Q: What does PBEsol give for an O-for-N substitution in rhombohedral Ba4N2F [R-3m] (1 out of 8)?
A: The substitutional energy is -3.56 eV.

Task: estimate the SCAN+rVV10 result for a Se-for-Sb substitution (next to 3 Cd and 1 Sb) in triclinic Tl2Cd3Sb3 [P-1] (1 out of 12) (remark: doubtful: it includes the strain energy of another functional's geometry).
Answer: substitutional energy -0.31 eV

Q: What does HSE06 give for Cd substituting for Pd in La2CoPdC [P4/mmm] (1 in 6)?
A: The substitutional energy is 1.13 eV.

Q: What does LDA give for a Hg-for-Zn substitution (site 2 of 2) in monoclinic Ta2Zn3O8 [C2/c] (1 out of 6) (remark: doubtful: it includes the strain energy of another functional's geometry)?
A: The substitutional energy is 2.90 eV.